First-principles data

1. dissociation of adsorbed IrCl(CO)3 into adsorbed IrCl(CO)2 and CO on the Al/Ir-terminated IrAl(110) surface bearing 5.9 CH3 per nm², 1.02 nm² of surface per periodic cell: rev-vdW-DF2 Ir-C bond length in the transition state (breaking bond) 3.18 Å, rigid-slab imaginary frequency at the first-order saddle point, given as a positive number 30 cm-1, net charge on the adsorbate at the saddle point (Bader partitioning) -1.10 e, ZPVE correction to the forward barrier height 0.00 eV